DFT results

Q: What does HSE06 give for ordered Sr₀.₇₅Ca₀.₂₅TiO₃ (space group Im3̄m, No. 229)?
A: The formation energy from the elements is -3.26 eV/atom.